Calculated properties

[r2SCAN+rVV10] Zn(0001) substrate with a pseudomorphic Pd coating, 1 monolayer: WF = 5.11 eV, shortest distance between the first layer and substrate Zn atoms = 2.61 Å, average Bader charge of the first-layer atoms = -0.21 e, abs(μ_spin) per atom (Hirshfeld, top layer) = 0.00 μ_B, first moment of the top layer's d-projected DOS relative to EF = -2.62 eV
[r2SCAN+rVV10] initially bare CoSi2(111), ending in a Si-Co-Si trilayer, after adsorbing 16.4 F per nm², 1.10 nm² cell (remark: a rebuilt layer, which a real surface needn't reach; r2SCAN+rVV10's magnetism here may be an artefact): WF = 6.57 eV, change in work function from the unmodified surface = 1.23 eV
[PBEsol on rescaled r2SCAN geometries] CuAl2 [I4/mcm], free-standing 3.96 nm thick (110) film, 37 atomic layers, both faces Al-terminated and cut 1.35 Å above the next Al layer (remark: this method missed its lab check on elements' work functions): work function Φ = 4.45 eV
[r2SCAN+rVV10] clean W(110), full inhibitor layer of 1,3-diisopropylimidazol-2-ylidene (bound by IiPr → C9H15N2* + ½ H2), 1.48 nm² cell, 1.3 molecules per nm²: electron work function = 2.97 eV
[rev-vdW-DF2] an adlayer of CH on Ni/Si-terminated NiSi(111), 1.16 nm² cell: electron work function at a surface coverage of 0.9 nm⁻² = 4.78 eV, average Bader charge per adsorbate at a coverage of 0.9 nm⁻² = -1.69 e, electron work function at a surface coverage of 3.5 nm⁻² = 4.38 eV, average Bader charge per adsorbate at a coverage of 3.5 nm⁻² = -1.69 e, electron work function at a surface coverage of 5.2 nm⁻² = 4.16 eV, average Bader charge per adsorbate at a coverage of 5.2 nm⁻² = -1.68 e
[rev-vdW-DF2] CH₃O adlayer on Si-terminated Mo₅Si₃(110), 1.01 nm² cell (remark: the surface itself rearranges): electron work function at a surface coverage of 9.9 nm⁻² = 3.08 eV, average Bader charge per adsorbate at a coverage of 9.9 nm⁻² = -0.75 e
[rev-vdW-DF2] an adlayer of chd on Al-terminated RuAl(100), 1.61 nm² cell, chd: 1,3-cyclohexadiene: electron work function at a surface coverage of 0.6 nm⁻² = 3.46 eV, average Bader charge per adsorbate at a coverage of 0.6 nm⁻² = -1.58 e, electron work function at a surface coverage of 1.2 nm⁻² = 3.52 eV, average Bader charge per adsorbate at a coverage of 1.2 nm⁻² = -1.57 e, electron work function at a surface coverage of 1.9 nm⁻² = 3.58 eV, average Bader charge per adsorbate at a coverage of 1.9 nm⁻² = -1.56 e
[r2SCAN+rVV10] pseudomorphic Re on clean ZrN(100), 2 monolayers: WF = 4.52 eV, shortest distance between the first layer and substrate N atoms = 2.10 Å, average Bader charge of the first-layer atoms = 0.01 e, abs(μ_spin) per atom (Hirshfeld, top layer) = 0.00 μ_B, first moment of the top layer's d-projected DOS relative to EF = -0.96 eV
[r2SCAN+rVV10] individual Pb atom on substrate-free graphene with an isolated C monovacancy, where it lands, in a periodic sheet of 71 atoms: work function on the adatom side of the sheet = 4.46 eV
[r2SCAN on rescaled PBEsol geometries] cubic CoAl [Pm-3m, No. 221], freestanding 3.99-nm-thick (110)-oriented thin film, 20 atomic layers (remark: this method missed its lab check on elements' work functions): work function Φ = 4.93 eV
[r2SCAN+rVV10] pseudomorphic Ta film on TiN(111), with the next N layer fully replaced by O, 2 monolayers (remark: an idealized termination): WF = 4.88 eV, shortest distance between the first layer and substrate O atoms = 2.26 Å, average Bader charge of the first-layer atoms = 0.68 e, abs(μ_spin) per atom (Hirshfeld, top layer) = 0.00 μ_B, first moment of the top layer's d-projected DOS relative to EF = 1.14 eV
[r2SCAN+rVV10] pseudomorphic Ta on Au(100), 1 monolayer: WF = 4.97 eV, shortest distance between the first layer and substrate Au atoms = 2.84 Å, average Bader charge of the first-layer atoms = 0.59 e, abs(μ_spin) per atom (Hirshfeld, top layer) = 0.00 μ_B, first moment of the top layer's d-projected DOS relative to EF = 0.65 eV
[r2SCAN+rVV10] Ag(100) substrate with a pseudomorphic Rh coating, 1 monolayer: WF = 5.14 eV, shortest distance between the first layer and substrate Ag atoms = 2.79 Å, average Bader charge of the first-layer atoms = -0.06 e, abs(μ_spin) per atom (Hirshfeld, top layer) = 1.17 μ_B, first moment of the top layer's d-projected DOS relative to EF = -1.30 eV
[rev-vdW-DF2//r2SCAN+rVV10] F-covered Al(111) at a coverage of 3.6 F atoms/nm², starting from the clean surface, 0.83 nm² cell (remark: a rebuilt layer, which a real surface needn't reach; r2SCAN+rVV10 missed its lab check on level shifts): WF = 5.00 eV, change in work function from the unmodified surface = 0.76 eV
[rev-vdW-DF2] adlayer of TiCp on Si-terminated C49-TiSi2(021) (axes a < c < b), 1.9 nm² cell (remark: a forced packing, past saturation; the program warned about an electronic state): electron work function at a surface coverage of 4.7 nm⁻² = 3.65 eV, average Bader charge per adsorbate at a coverage of 4.7 nm⁻² = 0.46 e
[rev-vdW-DF2] adlayer of RhCp on Rh(211), 1.78 nm² cell (remark: a forced packing, past saturation): electron work function at a surface coverage of 5.1 nm⁻² = 4.13 eV, average Bader charge per adsorbate at a coverage of 5.1 nm⁻² = -0.06 e